Relaxed structures from a DFT study of the reaction O-H* + O-TiCl3* → (O)2TiCl2* + HCl (later ligand exchange; following O-H* + TiCl4 → O-TiCl3* + HCl; the grafted Ti is bonded to one O and one OH of the surface) on amorphous InGaZnO4 with 6.9 OH per nm²

They can include metastable forms, forms that only their symmetry keeps from distorting, and reference structures, such as a clean host or a free molecule. Many lattices were held, and may come from another functional. Learned potentials proposed many of the starting structures, and made any amorphous part.

A slab (3 Cl, 12 Ga, 13 H, 12 In, 55 O, 1 Ti and 12 Zn atoms), relaxed in r2SCAN+rVV10 with the first 49 atoms held:
108
Lattice="10.829 0 0 0.3179 10.7511 0 0 0 27.5" pbc="T T F"
H 6.159 1.301 6.038
H 9.985 6.903 6
O 6.706 1.677 6.732
H 1.831 8.44 6.737
O 10.09 6.826 6.95
O 8.868 9.608 7.05
H 6.772 5.285 7.134
O 2.513 8.651 7.381
H 3.297 10.146 7.561
Zn 3.717 7.121 7.902
Zn 6.086 3.032 8.03
O 6.423 4.947 7.963
O 2.601 5.678 8.016
In 7.698 0.346 8.124
Zn 0.766 6.134 8.088
Ga 9.493 8.29 8.071
O 3.888 10.652 8.162
O 5.386 7.717 8.442
O 4.489 2.702 9.114
O 0.259 7.92 9.051
O 1.716 3.176 9.243
Zn 1.709 9.127 9.236
Ga 4.83 9.322 9.173
O 7.258 2.042 9.269
In 2.622 1.39 9.402
H 9.552 5.044 9.396
O 10.501 5.272 9.447
O 6.345 10.305 9.376
O 8.415 7.617 9.45
In 3.377 4.463 9.578
In 6.727 6.307 9.645
O 9.246 10.389 9.787
O 0.994 0.127 9.881
O 3.435 8.629 10.243
In 5.629 1.426 10.6
O 8.09 4.944 10.619
O 4.987 5.459 10.582
Ga 10.218 0.599 10.681
O 9.913 2.411 10.734
Zn 8.079 2.971 10.749
In 10.23 7.105 10.838
In 7.68 9.351 10.783
In 0.573 3.853 10.89
O 3.678 0.929 11.12
O 2.184 5.177 11.183
Zn 4.381 7.154 11.381
O 6.287 7.765 11.385
O 6.467 2.804 11.964
Zn 2.419 8.977 11.968
O 0.562 8.512 11.878
O 6.614 0.087 11.986
O 1.528 2.355 12.131
O 10.406 5.544 12.222
Zn 5.662 4.558 12.278
Ga 8.674 4.989 12.437
O 9.954 0.352 12.529
O 8.761 8.316 12.462
Ga 2.893 1.194 12.876
O 3.298 7.311 12.907
Ga 7.097 7.543 13.081
Ga 10.276 9.343 13.086
O 8.923 3.328 13.222
O 7.17 5.716 13.23
In 2.281 5.425 13.279
O 3.033 10.101 13.341
In 10.755 2.18 13.484
In 6.501 1.227 13.639
O 4.199 4.519 13.567
O 4.436 1.638 13.92
O 6.004 8.596 14.123
Zn 4.07 8.572 14.191
O 1.645 1.357 14.48
O 0.97 4.053 14.569
Ga 4.725 3.264 14.78
O 1.266 6.612 14.799
O 10.762 9.642 14.845
O 6.592 2.938 15.014
Ga 8.389 3.355 15.02
O 7.322 0.04 15.229
Zn 1.859 10.322 15.19
H 1.829 7.281 15.254
O 9.692 2.079 15.443
O 8.357 7.886 15.555
Ga 7 9.121 15.574
O 9.11 4.908 15.672
O 2.809 8.689 15.731
Zn 9.171 0.302 15.8
Ga 0.24 5.34 15.79
Cl 4.964 6.262 15.933
In 1.599 2.568 16.143
O 3.68 3.16 16.325
Zn 10.348 8.425 16.267
Ga 8.576 6.391 16.612
H 3.208 8.717 16.608
O 1.441 0.672 17.033
H 3.856 3.844 16.996
O 10.383 6.693 17.002
O 5.94 8.75 17.096
O 0.989 4.272 17.211
O 9.988 10.028 17.39
H 0.673 0.446 17.578
H 5.927 9.421 17.792
O 7.352 6.303 17.968
Ti 5.717 6.847 18.036
H 0.695 4.402 18.117
H 9.412 9.952 18.155
Cl 4.548 5.103 18.921
Cl 5.401 8.184 19.848

A slab (3 Cl, 12 Ga, 13 H, 12 In, 55 O, 1 Ti and 12 Zn atoms), relaxed in r2SCAN+rVV10 with the first 49 atoms held:
108
Lattice="10.829 0 0 0.3179 10.7511 0 0 0 27.5" pbc="T T F"
H 6.159 1.301 6.038
H 9.985 6.903 6
O 6.706 1.677 6.732
H 1.831 8.44 6.737
O 10.09 6.826 6.95
O 8.868 9.608 7.05
H 6.772 5.285 7.134
O 2.513 8.651 7.381
H 3.297 10.146 7.561
Zn 3.717 7.121 7.902
Zn 6.086 3.032 8.03
O 6.423 4.947 7.963
O 2.601 5.678 8.016
In 7.698 0.346 8.124
Zn 0.766 6.134 8.088
Ga 9.493 8.29 8.071
O 3.888 10.652 8.162
O 5.386 7.717 8.442
O 4.489 2.702 9.114
O 0.259 7.92 9.051
O 1.716 3.176 9.243
Zn 1.709 9.127 9.236
Ga 4.83 9.322 9.173
O 7.258 2.042 9.269
In 2.622 1.39 9.402
H 9.552 5.044 9.396
O 10.501 5.272 9.447
O 6.345 10.305 9.376
O 8.415 7.617 9.45
In 3.377 4.463 9.578
In 6.727 6.307 9.645
O 9.246 10.389 9.787
O 0.994 0.127 9.881
O 3.435 8.629 10.243
In 5.629 1.426 10.6
O 8.09 4.944 10.619
O 4.987 5.459 10.582
Ga 10.218 0.599 10.681
O 9.913 2.411 10.734
Zn 8.079 2.971 10.749
In 10.23 7.105 10.838
In 7.68 9.351 10.783
In 0.573 3.853 10.89
O 3.678 0.929 11.12
O 2.184 5.177 11.183
Zn 4.381 7.154 11.381
O 6.287 7.765 11.385
O 6.467 2.804 11.964
Zn 2.419 8.977 11.968
O 0.578 8.474 11.931
O 6.604 0.087 11.96
O 1.554 2.375 12.124
O 10.404 5.542 12.217
Zn 5.698 4.57 12.274
O 9.992 0.321 12.535
Ga 8.685 4.97 12.46
O 8.792 8.307 12.471
Ga 2.923 1.209 12.885
O 3.285 7.294 12.928
Ga 7.132 7.542 13.063
O 8.898 3.265 13.181
O 7.169 5.718 13.208
Ga 10.303 9.326 13.154
In 2.372 5.377 13.29
In 10.755 2.165 13.435
O 3.036 10.096 13.352
In 6.592 1.27 13.597
O 4.261 4.497 13.578
O 4.486 1.614 13.915
Zn 4.209 8.627 14.034
O 6.112 8.624 14.106
O 1.654 1.37 14.453
O 1.016 4.21 14.487
Ga 4.766 3.233 14.794
O 10.863 9.554 14.915
O 7.561 0.053 15.009
O 6.631 2.936 15.032
Ga 8.427 3.389 15.019
Zn 1.936 10.279 15.197
O 9.805 2.163 15.427
O 9.108 5.044 15.362
O 1.859 6.492 15.505
Ga 6.993 9.295 15.602
Zn 9.31 0.36 15.787
Ga 0.181 5.299 15.803
O 8.259 8.032 15.944
O 3.381 8.876 15.852
Cl 5.022 6.407 16.035
In 1.562 2.552 16.123
O 3.647 3.178 16.294
H 4.17 9.323 16.328
Zn 10.304 8.495 16.54
Ga 8.481 6.326 16.622
Ti 2.907 7.146 16.701
O 5.625 9.732 16.767
O 1.541 0.621 16.941
H 3.737 3.933 16.91
O 10.32 6.64 16.905
H 5.672 10.645 17.071
O 0.576 4.024 17.206
O 9.938 10.191 17.455
H 0.963 0.329 17.657
H 1.096 4.458 17.906
O 7.5 5.486 17.851
H 6.585 5.787 17.857
H 9.247 10.183 18.123
Cl 1.678 8.427 18.171
Cl 3.05 5.493 18.379

A slab (3 Cl, 12 Ga, 13 H, 12 In, 55 O, 1 Ti and 12 Zn atoms), relaxed in r2SCAN+rVV10 with the first 49 atoms held:
108
Lattice="10.829 0 0 0.3179 10.7511 0 0 0 27.5" pbc="T T F"
H 6.159 1.301 6.038
H 9.985 6.903 6
O 6.706 1.677 6.732
H 1.832 8.44 6.737
O 10.09 6.826 6.95
O 8.868 9.608 7.05
H 6.772 5.285 7.134
O 2.513 8.651 7.381
H 3.297 10.146 7.561
Zn 3.717 7.121 7.902
Zn 6.086 3.032 8.03
O 6.423 4.947 7.963
O 2.601 5.678 8.016
In 7.698 0.346 8.124
Zn 0.766 6.134 8.088
Ga 9.493 8.29 8.071
O 3.888 10.652 8.162
O 5.386 7.717 8.442
O 4.489 2.702 9.114
O 0.259 7.92 9.051
O 1.716 3.176 9.243
Zn 1.709 9.127 9.236
Ga 4.83 9.322 9.173
O 7.258 2.042 9.269
In 2.622 1.39 9.402
H 9.552 5.044 9.396
O 10.501 5.272 9.447
O 8.415 7.617 9.45
O 6.345 10.305 9.376
In 3.377 4.463 9.578
In 6.727 6.307 9.645
O 9.246 10.39 9.787
O 0.994 0.127 9.881
O 3.435 8.628 10.243
In 5.629 1.426 10.6
O 8.09 4.944 10.619
O 4.987 5.459 10.582
Ga 10.218 0.599 10.681
O 9.913 2.411 10.734
Zn 8.079 2.971 10.749
In 10.23 7.105 10.838
In 7.68 9.351 10.783
In 0.573 3.853 10.89
O 3.678 0.929 11.12
O 2.184 5.177 11.183
Zn 4.381 7.154 11.381
O 6.286 7.765 11.385
O 6.467 2.804 11.964
Zn 2.419 8.978 11.968
O 0.559 8.517 11.877
O 6.586 0.07 11.996
O 1.53 2.356 12.123
O 10.401 5.538 12.214
Zn 5.664 4.565 12.297
Ga 8.676 4.978 12.443
O 9.949 0.351 12.527
O 8.759 8.319 12.459
Ga 2.887 1.194 12.869
O 3.305 7.32 12.902
Ga 7.109 7.54 13.074
Ga 10.279 9.341 13.099
O 8.911 3.31 13.219
O 7.177 5.711 13.249
In 2.304 5.427 13.281
O 3.041 10.111 13.324
In 10.754 2.176 13.478
In 6.528 1.258 13.624
O 4.278 4.632 13.691
O 4.443 1.655 13.886
O 5.979 8.437 14.215
Zn 4.064 8.616 14.171
O 1.65 1.353 14.473
O 0.985 4.051 14.546
O 1.263 6.615 14.743
Ga 4.714 3.238 14.79
O 10.763 9.658 14.85
O 6.596 2.956 15.017
Ga 8.404 3.364 15.032
O 7.314 0.041 15.187
H 1.805 7.312 15.183
Zn 1.842 10.333 15.212
O 9.701 2.076 15.444
O 9.141 4.915 15.642
O 8.415 7.952 15.553
Ga 7.01 9.128 15.584
O 2.791 8.696 15.677
Zn 9.157 0.299 15.795
Ga 0.242 5.356 15.758
H 6.215 5.814 15.829
In 1.554 2.562 16.137
O 3.65 3.181 16.325
Zn 10.333 8.446 16.295
Ga 8.534 6.402 16.588
H 3.12 8.594 16.576
O 6.642 5.963 16.687
H 3.684 4.021 16.818
O 10.391 6.689 16.946
O 1.394 0.673 17.03
O 5.93 8.751 17.077
O 0.983 4.276 17.192
Cl 3.797 6.257 17.264
O 9.974 10.058 17.403
H 0.621 0.442 17.567
Ti 5.748 7.279 17.946
H 0.633 4.399 18.079
H 9.358 9.943 18.134
Cl 7.98 6.978 18.843
Cl 5.021 7.815 19.981

A slab (3 Cl, 12 Ga, 13 H, 12 In, 55 O, 1 Ti and 12 Zn atoms), relaxed in r2SCAN+rVV10 with the first 49 atoms held:
108
Lattice="10.829 0 0 0.3179 10.7511 0 0 0 27.5" pbc="T T F"
H 6.159 1.301 6.038
H 9.985 6.903 6
O 6.706 1.677 6.732
H 1.831 8.44 6.737
O 10.09 6.826 6.95
O 8.868 9.608 7.05
H 6.772 5.285 7.134
O 2.513 8.651 7.381
H 3.297 10.146 7.561
Zn 3.717 7.121 7.902
Zn 6.086 3.032 8.03
O 6.423 4.947 7.963
O 2.601 5.678 8.016
In 7.698 0.346 8.124
Zn 0.766 6.134 8.088
Ga 9.493 8.29 8.071
O 3.888 10.652 8.162
O 5.386 7.717 8.442
O 4.489 2.702 9.114
O 0.259 7.92 9.051
O 1.716 3.176 9.243
Zn 1.709 9.127 9.236
Ga 4.83 9.322 9.173
O 7.258 2.042 9.269
In 2.622 1.39 9.402
H 9.552 5.044 9.396
O 10.501 5.272 9.447
O 6.345 10.305 9.376
O 8.415 7.617 9.45
In 3.377 4.463 9.578
In 6.727 6.307 9.645
O 9.246 10.389 9.787
O 0.994 0.127 9.881
O 3.435 8.629 10.243
In 5.629 1.426 10.6
O 8.09 4.944 10.619
O 4.987 5.459 10.582
Ga 10.218 0.599 10.681
O 9.913 2.411 10.734
Zn 8.079 2.971 10.749
In 10.23 7.105 10.838
In 7.68 9.351 10.783
In 0.573 3.853 10.89
O 3.678 0.929 11.12
O 2.184 5.177 11.183
Zn 4.381 7.154 11.381
O 6.287 7.765 11.385
O 6.467 2.804 11.964
Zn 2.419 8.977 11.968
O 0.559 8.517 11.877
O 6.584 0.068 11.997
O 1.529 2.354 12.124
O 10.401 5.537 12.214
Zn 5.664 4.565 12.295
Ga 8.676 4.979 12.443
O 9.946 0.349 12.527
O 8.759 8.319 12.46
Ga 2.887 1.193 12.87
O 3.305 7.319 12.902
Ga 7.108 7.541 13.075
Ga 10.279 9.34 13.099
O 8.912 3.31 13.217
O 7.177 5.711 13.25
In 2.303 5.427 13.281
O 3.042 10.11 13.324
In 10.753 2.172 13.477
In 6.526 1.254 13.626
O 4.279 4.633 13.69
O 4.441 1.655 13.887
O 5.978 8.435 14.218
Zn 4.064 8.616 14.171
O 1.649 1.351 14.473
O 0.989 4.051 14.546
O 1.252 6.62 14.733
Ga 4.715 3.239 14.789
O 10.763 9.655 14.849
O 6.596 2.951 15.016
Ga 8.403 3.36 15.03
O 7.31 0.037 15.191
H 1.798 7.312 15.175
Zn 1.84 10.332 15.215
O 9.699 2.072 15.441
O 9.143 4.909 15.642
O 8.415 7.949 15.555
Ga 7.009 9.124 15.59
O 2.788 8.695 15.675
Zn 9.156 0.294 15.795
Ga 0.243 5.354 15.755
H 6.214 5.823 15.809
In 1.558 2.562 16.136
O 3.653 3.182 16.325
Zn 10.337 8.44 16.293
Ga 8.534 6.396 16.585
H 3.117 8.589 16.574
O 6.638 5.956 16.671
H 3.686 4.022 16.816
O 10.392 6.684 16.945
O 1.396 0.673 17.031
O 5.933 8.741 17.085
O 0.984 4.275 17.191
Cl 3.79 6.254 17.256
O 9.978 10.053 17.401
H 0.622 0.445 17.568
Ti 5.747 7.261 17.941
H 0.623 4.393 18.075
H 9.363 9.938 18.133
Cl 7.979 6.943 18.838
Cl 5.03 7.774 19.986

A slab (3 Cl, 12 Ga, 13 H, 12 In, 55 O, 1 Ti and 12 Zn atoms), relaxed in r2SCAN+rVV10 with the first 49 atoms held:
108
Lattice="10.829 0 0 0.3179 10.7511 0 0 0 27.5" pbc="T T F"
H 6.159 1.301 6.038
H 9.985 6.903 6
O 6.706 1.677 6.732
H 1.831 8.44 6.737
O 10.09 6.826 6.95
O 8.868 9.608 7.05
H 6.772 5.285 7.134
O 2.513 8.651 7.381
H 3.297 10.146 7.561
Zn 3.717 7.121 7.902
Zn 6.086 3.032 8.03
O 6.423 4.947 7.963
O 2.601 5.678 8.016
In 7.698 0.346 8.124
Zn 0.766 6.134 8.088
Ga 9.493 8.29 8.071
O 3.888 10.652 8.162
O 5.386 7.717 8.442
O 4.489 2.702 9.114
O 0.259 7.92 9.051
O 1.716 3.176 9.243
Zn 1.709 9.127 9.236
Ga 4.83 9.322 9.173
O 7.258 2.042 9.269
In 2.622 1.39 9.402
H 9.552 5.044 9.396
O 10.501 5.272 9.447
O 6.345 10.305 9.376
O 8.415 7.617 9.45
In 3.377 4.463 9.578
In 6.727 6.307 9.645
O 9.246 10.389 9.787
O 0.994 0.127 9.881
O 3.435 8.629 10.243
In 5.629 1.426 10.6
O 8.09 4.944 10.619
O 4.987 5.459 10.582
Ga 10.218 0.599 10.681
O 9.913 2.411 10.734
Zn 8.079 2.971 10.749
In 10.23 7.105 10.838
In 7.68 9.351 10.783
In 0.573 3.853 10.89
O 3.678 0.929 11.12
O 2.184 5.177 11.183
Zn 4.381 7.154 11.381
O 6.287 7.765 11.385
O 6.467 2.804 11.964
Zn 2.419 8.977 11.968
O 0.564 8.507 11.884
O 6.588 0.075 11.984
O 1.539 2.356 12.122
O 10.401 5.534 12.221
Zn 5.656 4.569 12.296
Ga 8.674 4.975 12.44
O 8.764 8.316 12.439
O 9.955 0.348 12.528
Ga 2.896 1.187 12.873
O 3.301 7.313 12.909
Ga 7.112 7.538 13.088
Ga 10.274 9.337 13.091
O 8.906 3.288 13.2
O 7.173 5.706 13.235
In 2.289 5.434 13.285
O 3.047 10.099 13.336
In 10.762 2.173 13.461
In 6.529 1.276 13.604
O 4.236 4.585 13.646
O 4.449 1.645 13.895
O 5.983 8.499 14.194
Zn 4.061 8.582 14.2
O 1.646 1.345 14.471
O 0.977 4.061 14.548
Ga 4.7 3.243 14.791
O 1.254 6.627 14.796
O 10.785 9.646 14.841
O 6.587 2.965 15.04
Ga 8.398 3.338 15.004
O 7.427 0.069 15.091
H 1.824 7.3 15.248
Zn 1.873 10.31 15.194
O 8.413 7.898 15.355
O 9.738 2.111 15.46
Ga 7.091 9.18 15.5
O 9.122 4.917 15.569
O 2.796 8.668 15.718
Zn 9.237 0.322 15.798
Ga 0.234 5.349 15.768
In 1.519 2.557 16.131
O 3.621 3.14 16.318
Zn 10.362 8.424 16.255
Ga 8.538 6.421 16.441
H 3.111 8.633 16.636
H 3.682 3.965 16.829
Cl 4.341 6.104 16.909
O 1.363 0.664 17.005
O 10.307 6.688 16.978
O 6.281 8.911 17.136
O 0.961 4.282 17.204
H 6.508 5.476 17.181
O 9.89 9.988 17.376
O 7.075 6.177 17.541
H 0.692 0.42 17.656
H 0.559 4.374 18.074
H 9.235 9.89 18.074
Ti 5.679 7.669 18.154
Cl 3.746 8.592 18.884
Cl 6.827 7.779 20.06

A slab (3 Cl, 12 Ga, 13 H, 12 In, 55 O, 1 Ti and 12 Zn atoms), relaxed in r2SCAN+rVV10 with the first 49 atoms held:
108
Lattice="10.829 0 0 0.3179 10.7511 0 0 0 27.5" pbc="T T F"
H 6.159 1.301 6.038
H 9.985 6.903 6
O 6.706 1.677 6.732
H 1.831 8.44 6.737
O 10.09 6.826 6.95
O 8.868 9.608 7.05
H 6.772 5.285 7.134
O 2.513 8.651 7.381
H 3.297 10.146 7.561
Zn 3.717 7.121 7.902
Zn 6.086 3.032 8.03
O 6.423 4.947 7.963
O 2.601 5.678 8.016
In 7.698 0.346 8.124
Zn 0.766 6.134 8.088
Ga 9.493 8.29 8.071
O 3.888 10.652 8.162
O 5.386 7.717 8.442
O 4.489 2.702 9.114
O 0.259 7.92 9.051
O 1.716 3.176 9.243
Zn 1.709 9.127 9.236
Ga 4.83 9.322 9.173
O 7.258 2.042 9.269
In 2.622 1.39 9.402
H 9.552 5.044 9.396
O 10.501 5.272 9.447
O 6.345 10.305 9.376
O 8.415 7.617 9.45
In 3.377 4.463 9.578
In 6.727 6.307 9.645
O 9.246 10.389 9.787
O 0.994 0.127 9.881
O 3.435 8.629 10.243
In 5.629 1.426 10.6
O 8.09 4.944 10.619
O 4.987 5.459 10.582
Ga 10.218 0.599 10.681
O 9.913 2.411 10.734
Zn 8.079 2.971 10.749
In 10.23 7.105 10.838
In 7.68 9.351 10.783
In 0.573 3.853 10.89
O 3.678 0.929 11.12
O 2.184 5.177 11.183
Zn 4.381 7.154 11.381
O 6.287 7.765 11.385
O 6.467 2.804 11.964
Zn 2.419 8.977 11.968
O 0.564 8.508 11.885
O 6.578 0.067 11.979
O 1.539 2.364 12.134
O 10.402 5.534 12.221
Zn 5.658 4.571 12.302
Ga 8.675 4.968 12.444
O 8.768 8.321 12.442
O 9.964 0.352 12.531
Ga 2.898 1.195 12.874
O 3.299 7.315 12.907
Ga 7.121 7.54 13.089
Ga 10.28 9.343 13.097
O 8.916 3.293 13.221
O 7.175 5.708 13.233
In 2.288 5.429 13.289
O 3.034 10.108 13.338
In 10.768 2.177 13.483
In 6.544 1.274 13.59
O 4.246 4.601 13.668
O 4.457 1.648 13.875
O 5.987 8.488 14.204
Zn 4.077 8.611 14.165
O 1.66 1.357 14.492
O 0.976 4.063 14.567
Ga 4.724 3.237 14.784
O 1.269 6.612 14.815
O 10.81 9.643 14.846
O 6.596 2.944 14.999
Ga 8.397 3.334 15.032
O 7.46 0.059 15.055
H 1.83 7.3 15.25
Zn 1.896 10.314 15.213
O 8.404 7.899 15.361
O 9.748 2.112 15.477
Ga 7.09 9.195 15.504
O 9.102 4.916 15.603
O 2.842 8.654 15.713
Zn 9.243 0.322 15.802
Ga 0.223 5.346 15.789
In 1.539 2.57 16.155
Zn 10.349 8.42 16.247
O 3.632 3.174 16.294
Ga 8.512 6.423 16.462
H 3.196 8.57 16.609
O 1.42 0.664 17.037
O 10.3 6.691 16.979
H 4.072 3.405 17.126
O 6.265 9.047 17.146
O 0.928 4.27 17.231
O 9.931 9.997 17.379
H 0.69 0.418 17.622
O 7.085 6.369 17.614
H 6.593 4.906 17.991
H 0.484 4.33 18.083
H 9.3 9.922 18.102
Cl 6.211 3.649 18.275
Ti 6.132 7.747 18.283
Cl 3.984 7.127 18.443
Cl 7.08 8.401 20.181

A slab (2 Cl, 12 Ga, 12 H, 12 In, 55 O, 1 Ti and 12 Zn atoms), relaxed in r2SCAN+rVV10 with the first 49 atoms held:
106
Lattice="10.829 0 0 0.3179 10.7511 0 0 0 27.5" pbc="T T F"
H 6.159 1.301 6.038
H 9.985 6.903 6
O 6.706 1.677 6.732
H 1.831 8.44 6.737
O 10.09 6.826 6.95
O 8.868 9.608 7.05
H 6.772 5.285 7.134
O 2.513 8.651 7.381
H 3.297 10.146 7.561
Zn 3.717 7.121 7.902
Zn 6.086 3.032 8.03
O 6.423 4.947 7.963
O 2.601 5.678 8.016
In 7.698 0.346 8.124
Zn 0.766 6.134 8.088
Ga 9.493 8.29 8.071
O 3.888 10.652 8.162
O 5.386 7.717 8.442
O 4.489 2.702 9.114
O 0.259 7.92 9.051
O 1.716 3.176 9.243
Zn 1.709 9.127 9.236
Ga 4.83 9.322 9.173
O 7.258 2.042 9.269
In 2.622 1.39 9.402
H 9.552 5.044 9.396
O 10.501 5.272 9.447
O 6.345 10.305 9.376
O 8.415 7.617 9.45
In 3.377 4.463 9.578
In 6.727 6.307 9.645
O 9.246 10.389 9.787
O 0.994 0.127 9.881
O 3.435 8.629 10.243
In 5.629 1.426 10.6
O 8.09 4.944 10.619
O 4.987 5.459 10.582
Ga 10.218 0.599 10.681
O 9.913 2.411 10.734
Zn 8.079 2.971 10.749
In 10.23 7.105 10.838
In 7.68 9.351 10.783
In 0.573 3.853 10.89
O 3.678 0.929 11.12
O 2.184 5.177 11.183
Zn 4.381 7.154 11.381
O 6.287 7.765 11.385
O 6.467 2.804 11.964
Zn 2.419 8.977 11.968
O 0.563 8.511 11.879
O 6.582 0.07 11.99
O 1.532 2.356 12.127
O 10.408 5.538 12.218
Zn 5.67 4.572 12.291
Ga 8.68 4.98 12.439
O 8.764 8.318 12.446
O 9.951 0.348 12.527
Ga 2.891 1.195 12.871
O 3.293 7.318 12.9
Ga 7.114 7.542 13.091
Ga 10.277 9.338 13.091
O 8.915 3.3 13.199
O 7.18 5.71 13.233
In 2.293 5.432 13.279
O 3.04 10.109 13.332
In 10.756 2.169 13.473
In 6.51 1.244 13.624
O 4.26 4.625 13.66
O 4.434 1.663 13.904
O 5.976 8.479 14.199
Zn 4.069 8.603 14.166
O 1.648 1.348 14.476
O 0.986 4.056 14.55
Ga 4.728 3.266 14.781
O 1.262 6.617 14.782
O 10.782 9.646 14.842
O 6.595 2.942 15.021
Ga 8.396 3.343 15.003
O 7.352 0.028 15.15
H 1.817 7.306 15.221
Zn 1.867 10.32 15.21
O 9.709 2.083 15.442
O 8.393 7.897 15.418
O 9.132 4.914 15.575
Ga 7.021 9.131 15.579
O 2.808 8.666 15.691
Zn 9.178 0.302 15.784
Ga 0.236 5.347 15.764
In 1.577 2.572 16.128
O 3.656 3.239 16.317
Zn 10.334 8.422 16.251
Ga 8.542 6.395 16.488
H 3.162 8.56 16.582
H 3.701 4.065 16.828
O 1.42 0.68 17.027
O 10.336 6.685 16.972
O 6.085 8.797 17.135
O 0.973 4.279 17.199
O 9.939 10.015 17.375
H 0.665 0.459 17.59
Cl 3.91 6.339 17.616
O 7.172 6.24 17.66
H 0.596 4.379 18.078
Ti 5.894 7.356 18.111
H 9.318 9.938 18.106
Cl 6.061 7.89 20.259

A slab (2 Cl, 12 Ga, 12 H, 12 In, 55 O, 1 Ti and 12 Zn atoms), relaxed in r2SCAN+rVV10 with the first 49 atoms held:
106
Lattice="10.829 0 0 0.3179 10.7511 0 0 0 27.5" pbc="T T F"
H 6.159 1.301 6.038
H 9.985 6.903 6
O 6.706 1.677 6.732
H 1.831 8.44 6.737
O 10.09 6.826 6.95
O 8.868 9.608 7.05
H 6.772 5.285 7.134
O 2.513 8.651 7.381
H 3.297 10.146 7.561
Zn 3.717 7.121 7.902
Zn 6.086 3.032 8.03
O 6.423 4.947 7.963
O 2.601 5.678 8.016
In 7.698 0.346 8.124
Zn 0.766 6.134 8.088
Ga 9.493 8.29 8.071
O 3.888 10.652 8.162
O 5.386 7.717 8.442
O 4.489 2.702 9.114
O 0.259 7.92 9.051
O 1.716 3.176 9.243
Zn 1.709 9.127 9.236
Ga 4.83 9.322 9.173
O 7.258 2.042 9.269
In 2.622 1.39 9.402
H 9.552 5.044 9.396
O 10.501 5.272 9.447
O 6.345 10.305 9.376
O 8.415 7.617 9.45
In 3.377 4.463 9.578
In 6.727 6.307 9.645
O 9.246 10.389 9.787
O 0.994 0.127 9.881
O 3.435 8.629 10.243
In 5.629 1.426 10.6
O 8.09 4.944 10.619
O 4.987 5.459 10.582
Ga 10.218 0.599 10.681
O 9.913 2.411 10.734
Zn 8.079 2.971 10.749
In 10.23 7.105 10.838
In 7.68 9.351 10.783
In 0.573 3.853 10.89
O 3.678 0.929 11.12
O 2.184 5.177 11.183
Zn 4.381 7.154 11.381
O 6.287 7.765 11.385
O 6.467 2.804 11.964
Zn 2.419 8.977 11.968
O 0.579 8.484 11.889
O 6.493 0.095 12.043
O 1.463 2.254 12.235
O 10.417 5.554 12.208
Zn 5.639 4.538 12.296
Ga 8.694 4.973 12.434
O 8.765 8.31 12.383
O 10.004 0.329 12.524
Ga 2.879 1.177 12.759
O 3.299 7.417 12.891
Ga 10.24 9.326 13.036
O 8.987 3.279 13.117
In 2.303 5.582 13.23
O 7.163 5.67 13.217
Ga 7.141 7.532 13.173
O 2.888 10.178 13.35
In 10.754 2.091 13.642
In 6.122 1.339 13.69
O 4.338 4.828 13.778
O 4.067 1.848 14.008
O 5.923 8.514 14.169
Zn 4.063 8.659 14.202
O 1.139 4.103 14.301
O 1.228 6.655 14.767
O 10.655 9.614 14.828
O 6.586 3.084 14.938
Ga 8.385 3.271 14.886
Zn 1.743 10.246 15.016
O 7.034 0.071 15.122
O 1.365 1.349 15.079
O 8.234 7.702 15.088
Ga 5.438 4.516 15.235
In 2.613 2.931 15.323
H 1.786 7.294 15.262
O 9.499 1.931 15.389
O 9.219 4.787 15.447
Ga 7.018 9.085 15.597
Zn 8.896 0.232 15.715
Ga 0.292 5.244 15.726
O 2.773 8.752 15.687
Zn 10.167 8.219 15.997
O 6.35 5.777 16.248
Ga 8.37 6.205 16.26
O 4.219 3.664 16.444
H 3.109 8.634 16.584
O 1.315 4.117 16.844
O 10.245 6.575 16.82
H 3.869 4.345 17.05
O 8.914 9.534 16.981
O 6.006 8.544 17.066
Cl 3.588 6.424 17.563
Ti 5.861 6.957 17.735
H 1.431 4.382 17.762
H 8.798 9.712 17.919
O 7.768 6.453 18.044
H 8.354 6.854 18.693
Cl 5.739 7.245 19.979
